{"formula": "Bi2OS2", "sg": "P4/nmm, #129", "xc": "r2SCAN+D4", "E_exfol [meV/Å²]": 33.6, "E_exf (no vdW term) [meV/Å²]": 19.4}
{"formula": "GeSe2", "sg": "P42/nmc, #137", "xc": "r2SCAN+rVV10", "E_exfol [meV/Å²]": 19.6, "E_exf (no vdW term) [meV/Å²]": 6.14}